Computed values

Q: What does DFT (r2SCAN) give for Ni6PdW in P4/mmm, no. 123?
A: The density of states within about 0.4 eV of the Fermi energy is 0.998 states/eV per atom.

Q: What does HSEsol give for SrMgCu10 in Pmmm?
A: The density of states within about 0.4 eV of the Fermi energy is 0.267 states/eV per atom.

Task: estimate the DFT (PBEsol) result for an Ag substitutional on Ru (site 1 of 9) in Ir7Ru9 in P3m1, no. 156 (x_Ag = 11.1%).
Answer: density of states within about 0.4 eV of the Fermi energy 0.925 states/eV per atom

Task: estimate the HISS result for Zr2TiSnTe8 in P2/m.
Answer: density of states within about 0.4 eV of the Fermi energy 0.261 states/eV per atom

Task: estimate the HSEsol result for Ga4Pd3Pt in R3, no. 146.
Answer: density of states within about 0.4 eV of the Fermi energy 0.213 states/eV per atom

Q: What does OFR2 give for BiMg5Rh6 in C2/m, no. 12?
A: The density of states within about 0.4 eV of the Fermi energy is 0.381 states/eV per atom.

Q: What does DFT (PBEsol) give for a neutral Ge monovacancy in Co7Ge6Zr4 in Im-3m, no. 229 (calculated in a cell of 34 atoms)?
A: The density of states within about 0.4 eV of the Fermi energy is 0.639 states/eV per atom.

Q: What does hybrid DFT (HSE06) give for D019 Ir3W?
A: The density of states within about 0.4 eV of the Fermi energy is 0.441 states/eV per atom.